DFT results

Calculations on Ag5LaBa2S6 [C2/m, monoclinic] with DFT-r2SCAN yield a C11 of 74.3 GPa, a C12 of 39.5 GPa, a C13 of 39.6 GPa, a C22 of 96.6 GPa, a C23 of 36.0 GPa and a C33 of 104 GPa.
Calculations on C4H6EuN3O7 [P3_221, trigonal] with r2SCAN+rVV10 yield an E_above_hull of 148 meV/atom, an atomisation energy per atom of 4.92 eV/atom and a volumetric mass density of 2.80 g cm⁻³.
With DFT-r2SCAN, we obtain for AlFeTa4 [P4/mcc, tetragonal] a Fe spin moment magnitude (with SOC) of 1.63 Bohr magnetons.
With DFT-r2SCAN, we obtain for ScHfNi2 [Fm-3m] a mean Bader basin volume V_Bader of Sc of 10.4 Å^3, a mean Bader basin volume V_Bader of Hf of 14.8 Å^3 and a mean Bader basin volume V_Bader of Ni of 18.8 Å^3.